r²SCAN run on Ho2O2S (P-3m1) finished: electronic permittivity = 4.75, ionic permittivity = 8.15, refractive index = 2.18, birefringence = 0.010, reflectance below the gap = 0.138, electronic polarisability = 10.7 Å³ per formula unit
r²SCAN run on TiSn4O10 (P-1) finished: electronic permittivity = 4.54, ionic permittivity = 13.1, refractive index = 2.13, birefringence = 0.148, reflectance below the gap = 0.130, electronic polarisability = 22.8 Å³ per formula unit
HSE06 run on rubidium yttrium fluoride (RbY3F10) (Fm-3m) finished: electronic permittivity = 2.30, refractive index = 1.52, birefringence = 0.000, reflectance below the gap = 0.042, electronic polarisability = 14.1 Å³ per formula unit
r²SCAN and r²SCAN+rVV10 run on AgC12N2H8Cl (C2) finished: electronic permittivity = 3.56, ionic permittivity = 0.85, refractive index = 1.89, birefringence = 0.524, reflectance below the gap = 0.094, electronic polarisability = 27.5 Å³ per formula unit
HSE06 run on thorium nitride bromide (P4/nmm) finished: electronic permittivity = 5.61, refractive index = 2.37, birefringence = 0.160, reflectance below the gap = 0.165, electronic polarisability = 9.19 Å³ per formula unit
HSE06 run on AgAu2O4 (I41/a) finished: electronic permittivity = 8.93, refractive index = 2.99, birefringence = 0.230, reflectance below the gap = 0.249, electronic polarisability = 15.7 Å³ per formula unit
r²SCAN and r²SCAN+rVV10 run on silver copper niobium selenide (AgCu2NbSe4) (P-42m) finished: electronic permittivity = 6.59, ionic permittivity = 0.33, refractive index = 2.57, birefringence = 0.145, reflectance below the gap = 0.193, electronic polarisability = 29.9 Å³ per formula unit
r²SCAN+rVV10 and HSE06 run on magnesium manganese selenide (Mg2MnSe3) (Imm2) finished: electronic permittivity = 4.58, ionic permittivity = 2.37, refractive index = 2.14, birefringence = 0.012, reflectance below the gap = 0.132, electronic polarisability = 20.0 Å³ per formula unit
r²SCAN run on potassium hexanitroruthenate(II) (R-3) finished: electronic permittivity = 2.64, ionic permittivity = 2.89, refractive index = 1.62, birefringence = 0.039, reflectance below the gap = 0.057, electronic polarisability = 29.8 Å³ per formula unit
r²SCAN and r²SCAN+rVV10 run on Sr3AsN (Pnma) finished: electronic permittivity = 6.98, ionic permittivity = 15.8, refractive index = 2.64, birefringence = 0.036, reflectance below the gap = 0.203, electronic polarisability = 20.7 Å³ per formula unit
HSE06 run on C4H8Cl3MnN (Cmc21) finished: electronic permittivity = 2.77, refractive index = 1.66, birefringence = 0.122, reflectance below the gap = 0.062, electronic polarisability = 17.6 Å³ per formula unit
HSE06 run on TaOI2 (C2/m) finished: electronic permittivity = 6.09, refractive index = 2.47, birefringence = 0.528, reflectance below the gap = 0.179, electronic polarisability = 16.1 Å³ per formula unit
r²SCAN run on wurtzite lithium bromide finished: electronic permittivity = 2.65, ionic permittivity = 1.99, refractive index = 1.63, birefringence = 0.009, reflectance below the gap = 0.057, electronic polarisability = 4.25 Å³ per formula unit [observed: LiBr (NaCl structure, Fm-3m): electronic permittivity = 3.16 (290 K); LiBr (NaCl type, Fm-3m): refractive index = 1.784 (at 589 nm, 291 K)]
HSE06 run on SrGaSbO (P63mc) finished: electronic permittivity = 7.72, refractive index = 2.78, birefringence = 0.784, reflectance below the gap = 0.222, electronic polarisability = 15.7 Å³ per formula unit
r²SCAN run on BiAlTeO6 (P312) finished: electronic permittivity = 4.43, ionic permittivity = 18.1, refractive index = 2.10, birefringence = 0.038, reflectance below the gap = 0.126, electronic polarisability = 14.3 Å³ per formula unit
HSE06 run on Dy2Co(SO4)2(TeO3)2 (P-1) finished: electronic permittivity = 3.19, refractive index = 1.78, birefringence = 0.101, reflectance below the gap = 0.079, electronic polarisability = 28.7 Å³ per formula unit